Simulation summary

TiP-type zirconium monoarsenide (+1.8% [11-20]/[0001] shear strain) was studied in GGA-PBEsol, where its DOS within ~0.2 eV of EF equals 0.301 states/eV per atom, its strain energy Es equals 2.436 meV atom⁻¹ and its τ equals 2.182 GPa. GdZnAsO (No. 166) was studied in SevenNet-0 (machine-learned potential), where its C44 equals 20.24 GPa, its Hill-averaged Poisson ratio equals 0.342, its speed of sound (longitudinal, polycrystalline) equals 4.047 km/s, its polycrystalline shear wave velocity equals 1.984 km/s and its elastic Debye temperature θD equals 252.2 K. TiMo5 (No. 65) was studied in PET-OMat-S (machine-learned potential), where its lowest Γ-point phonon frequency excluding acoustic modes (imaginary reported as negative) equals 179.8 1/cm. MgCN2 (R-3m) (+3% uniaxial strain along [0001], other dimensions held) was studied in DFT-LDA, where its strain energy Es equals 11.92 meV atom⁻¹ and its stress along the uniaxial loading direction (positive for tension) equals 11.85 GPa. Within MACE-MPA-0+D3(BJ) (machine-learned potential), kesterite-type CZGS (-1.5% isotropic strain within the (110) plane) is found to have a strain energy Es of 3.619 meV atom⁻¹ and an average in-plane stress (tensile positive) of -2.106 GPa. ScMnCo4 (No. 216) was studied in r²SCAN, where its density equals 7.181 g cm⁻³, its ⟨dNN⟩ equals 2.527 angstrom, its a-axis length equals 6.771 angstrom and its mean Co–neighbor distance (6 nearest neighbors) equals 2.394 angstrom. reidite (ZrSiO4) (I41/a) (+1.6% biaxial strain in the (001) plane) was studied in rigid-ion Morse (force field), where its lowest Γ-point phonon frequency excluding acoustic modes (imaginary reported as negative) equals 234.4 1/cm. Within TM, Pt6Al2B (No. 225) is found to have a DOS within ~0.2 eV of EF of 0.458 states/eV per atom.